Computed values

| formula | case | method | remark | result |
|---|---|---|---|---|
| amorphous In-Ga-Zn-O (In:Ga:Zn = 1:1:2) | 36 Zn atoms, defect-free, quenched sample 8 | LAK on r²SCAN geometries | such values missed their lab check; a learned potential made the glass | overall mean magnitude of the ⁶⁷Zn NMR quadrupolar coupling C_Q 22.2 MHz; ⟨abs(C_Q)⟩ of ⁶⁷Zn over the 29 sites with 4 Zn–O bonds each 22.0 MHz; ⟨abs(C_Q)⟩ of ⁶⁷Zn over the 7 sites with 5 Zn–O bonds each 23.0 MHz |
| amorphous Ga-Zn oxide (Ga:Zn = 1:1) | defect-free | LAK on r²SCAN geometries | such values missed their lab check; a learned potential made the glass | highest average absolute ⁶⁷Zn quadrupole coupling constant C_Q of 8 quenched models 23.9 MHz; 1σ sample-to-sample spread in the mean absolute ⁶⁷Zn quadrupolar coupling constant C_Q across 8 quenched samples 1.2 MHz; mean size of the quadrupole coupling C_Q of ⁷¹Ga, mean over 8 quenched samples 15.8 MHz; mean size of the quadrupole coupling C_Q of ⁷¹Ga, lowest of 8 quenched samples 14.0 MHz; gallium-71 mean absolute C_Q (max of 8 quenched samples) 16.9 MHz; 1σ quench-to-quench scatter of the mean absolute C_Q of ⁷¹Ga (8 quenched samples) 1.0 MHz |